cubic TaC (tantalum carbide) (space group Fm-3m, cubic), isolated [100] nanowire with a diameter of 0.62 nm, made, wire stoichiometry Ta6C6, 12 atoms in the 1D unit cell
functional: RPBE on rescaled r²SCAN geometries
remark: not checked against measurements
energy ΔE above the bulk crystalline phase (T = 0 K): 0.947 eV per atom
surface excess energy based on nominal area at 0 K: 2.07 J/m2

hexagonal IrAl3 (space group P63/mmc, hexagonal), isolated [10-10] nanowire with a diameter of 0.79 nm, made, wire stoichiometry Al18Ir6, 24 atoms in the 1D unit cell
functional: PBEsol on rescaled r²SCAN geometries
remark: not checked against measurements
energy ΔE above the bulk crystalline phase (T = 0 K): 0.888 eV per atom
surface excess energy based on nominal area at 0 K: 1.85 J/m2

tetragonal Pt2Si (diplatinum silicide) (space group I4/mmm, tetragonal), isolated [110] nanowire with a diameter of 0.65 nm, made, wire stoichiometry Pt8Si4, 12 atoms in the 1D unit cell
functional: RPBE on rescaled r²SCAN geometries
remark: not checked against measurements; partly reconstructed from the ideal cut
energy ΔE above the bulk crystalline phase (T = 0 K): 0.816 eV per atom
surface excess energy based on nominal area at 0 K: 1.34 J/m2

cubic RuSi (ruthenium monosilicide) (space group Pm-3m, cubic), freestanding 1.44 nm thick membrane with (110) surface orientation, made, thickness of 7 atomic planes
functional: PBEsol on rescaled r²SCAN geometries
remark: not checked against measurements
energy ΔE above the bulk crystalline phase (T = 0 K): 0.204 eV per atom
surface excess energy based on nominal area at 0 K: 1.91 J/m2

orthorhombic TiSi2 (titanium disilicide) (space group Cmcm, orthorhombic), freestanding 1.58 nm thick membrane with (010) surface orientation, made, atomic layers: 11, termination: Si on Ti (both surfaces), as-cut outer layer spacing: 1.99 Å
functional: PBEsol on rescaled r²SCAN geometries
remark: not checked against measurements
E − E_bulk per atom (0 K, μ of excess atoms set to that of diamond-cubic Si): 0.191 eV per atom
nominal-area surface energy γ (0 K, excess atoms at the chemical potential of bulk Si in the diamond structure): 1.72 J/m2

orthorhombic ZrSi2 (zirconium disilicide) (space group Cmcm, orthorhombic), freestanding 3.96 nm thick membrane with (010) surface orientation, made, atomic layers: 26, termination: Si on Zr (both surfaces), as-cut outer layer spacing: 2.14 Å
functional: DFT-r2SCAN
remark: not checked against measurements
E − E_bulk per atom (0 K, μ of excess atoms set to that of diamond-cubic Si): 0.111 eV per atom
nominal-area surface energy γ (0 K, excess atoms at the chemical potential of bulk Si in the diamond structure): 2.11 J/m2

cubic AlMo3 (space group Pm-3n, cubic), freestanding 1.18 nm thick membrane with (100) surface orientation, made, slab of 9 atomic layers ending in aluminum/molybdenum planes on both sides
functional: RPBE on rescaled r²SCAN geometries
remark: not checked against measurements
energy per atom relative to the bulk crystal at 0 K (excess atoms referenced to Al metal): 0.389 eV per atom
E_excess/A_nominal at 0 K (surplus atoms vs. metallic Al): 2.38 J/m2

HfSi2 (space group Cmcm), free-standing 0.83 nm thick (110) film, 14 atomic layers, both faces Si-terminated and cut 0.38 Å above the next Si layer
functional: PBEsol on rescaled r²SCAN geometries
remark: not checked against measurements
E − E_bulk per atom (0 K, μ of excess atoms set to that of diamond-cubic Si): 0.430 eV per atom
nominal-area surface energy γ (0 K, excess atoms at the chemical potential of bulk Si in the diamond structure): 1.78 J/m2